## WO3 in P-421m, +1% biaxial strain in the (001) plane
PBE results
remark: doubtful
harmonic average of the effective mass of holes over crystal directions: 1.849 m_0

## Ba$_{3}$C in P6$_{3}$/mcm
PBE+D3(BJ) results
DOS within ~0.2 eV of E$_{F}$: 0.930 states/eV per atom

## ordered InGa₀.₅Al₀.₅O₃ in R3, under 2 GPa
PBEsol results
unit cell dimension a: 5.162 Å
unit-cell parameter c: 13.99 Å
mass per unit volume: 6.517 g/cm³
⟨d$_{NN}$⟩: 1.957 Å
minimum distance from In to its nearest neighbors: 2.096 Å
distance from indium to the furthest atom in its first coordination sphere: 2.287 Å

## Ga$_{4}$TiLa in P6/mmm, using the SrTiGa$_{4}$ cell parameters
PBEsol results
DOS within ~0.2 eV of E$_{F}$: 0.589 states/eV per atom

## Bi$_{2}$Te$_{2}$Se, freestanding sheet, ε$_{biax}$ = -0.75% in plane
HSE06@PBE results
E$_{vac}$ − E$_{CBM}$: 4.08 eV

## Ni$_{3}$Co$_{2}$Cu in C2/m
MACE-MPA-0 (machine-learned potential) results
formation energy from the elements: 0.04 eV atom⁻¹

## zinc-blende aluminum antimonide, uniaxially strained by -1% along [111]
GW (G0W0 from PBE) results
calculated direct gap E$_{g}$,dir: 1.948 eV
measured: unstrained AlSb (F-43m): smallest direct gap 2.32 eV

## MoSnSe$_{2}$Te$_{2}$ in P3m1
LDA results
DOS within ~0.2 eV of E$_{F}$: 0.330 states/eV per atom

## MoTaHfC$_{3}$ in P$\bar{3}$m1
PBEsol results
volume per atom: 11.1 Å³/atom

## CsRbGe2Cl6 in Pm, -0.8% uniaxial strain along [100]
PBEsol results
calculated E$_{gap}$: 3.58 eV

## MgBa$_{2}$Te$_{3}$ in P$\bar{6}$
PBEsol results
remark: doubtful
harmonic average of the effective mass of holes over crystal directions: 0.936 m_0

## Ga$_{5}$P$_{2}$As$_{2}$Sb in Cm, +1% biaxial strain parallel to (001)
PBEsol results
volume per atom: 22.9 Å³/atom

## L10 GaTi in P4/mmm, +2.4% biaxial strain parallel to (001)
WC results
DOS within ~0.2 eV of E$_{F}$: 0.743 states/eV per atom
average Fermi velocity: 4.094 10⁵ m/s

## ordered ZnS$_{0.5}$Se$_{0.5}$ in P3m1, +1.5% biaxial strain parallel to (0001)
PBEsol results
volume per atom: 21.2 Å³/atom

## CuVBr$_{2}$F in P2/m
PBEsol results
maximum local spin moment: 1.942 Bohr magnetons

## Al$_{9}$NbZr$_{2}$ in C2/m
PBE results
DOS within ~0.4 eV of E$_{F}$: 0.306 states/eV per atom

## Al$_{3}$Mn in Pm$\bar{3}$m
r2SCAN results
remark: doubtful; without LO-TO splitting
highest optical phonon frequency at Γ: 357 1/cm

## Ru$_{2}$CaSrO$_{6}$ in Amm2, uniaxially strained by +1.6% along [001]
PBEsol results
volume per atom: 11.5 Å³/atom

## Mo$_{2}$W in P$\bar{3}$m1, uniaxially strained by +2.4% along [0001]
r2SCAN results
remark: without LO-TO splitting
highest optical phonon frequency at Γ: 243 1/cm

## SnTaBa$_{2}$O$_{6}$ in P4/mmm, +2.4% biaxial strain parallel to (001)
PBEsol results
lattice strain perpendicular to the (001) planes: -1.411 %

## VNbTi$_{2}$O$_{8}$ in C2/m
LDA results
remark: doubtful: it includes the strain energy of another functional's geometry
formation energy from the elements: -3.11 eV atom⁻¹

## Hg$_{3}$Cd$_{3}$S$_{4}$Se$_{2}$ in Cm
PBEsol results
volume per atom: 26.2 Å³/atom

## SrBaNBr in R3m
HSE06@PBE results
calculated direct gap E$_{g}$,dir: 2.592 eV

## Sn$_{2}$PdAu in P$\bar{3}$1m
LAK results
remark: doubtful
DOS within ~0.4 eV of E$_{F}$: 0.310 states/eV per atom